We ran r²SCAN on Ag$_2$Zn$_8$Ga intermetallic in C2/m, monoclinic and found that its density of states at the Fermi level is 0.26 per eV per atom.
We ran r²SCAN on CaPd$_4$GaSn$_2$ intermetallic in R$\bar{3}$m, rhombohedral and found that its density of states at the Fermi level is 0.38 per eV per atom.
We ran r²SCAN on Sc$_5$Ir$_6$Sn intermetallic in Immm, orthorhombic and found that its density of states at the Fermi level is 0.32 per eV per atom.
When Pd$_3$AgAu intermetallic in C2/m, monoclinic is calculated with r²SCAN, the density of states at the Fermi level is 0.91 per eV per atom.
We ran r²SCAN on yttrium platinum silver silicide (Y$_2$Pt$_3$AgSi$_4$) in P$\bar{4}$m2, tetragonal and found that its density of states at the Fermi level is 0.35 per eV per atom.
When strontium chromium rhodium phosphide (SrCrRhP$_2$) in I$\bar{4}$m2, tetragonal is calculated with r²SCAN, the density of states at the Fermi level is 0.34 per eV per atom.
When Y$_2$MnPt$_9$ intermetallic in P4/mmm, tetragonal is calculated with r²SCAN, the density of states at the Fermi level is 0.78 per eV per atom.
When AgAu$_4$Zn$_3$ intermetallic in I4/mmm, tetragonal is calculated with r²SCAN, the density of states at the Fermi level is 0.23 per eV per atom.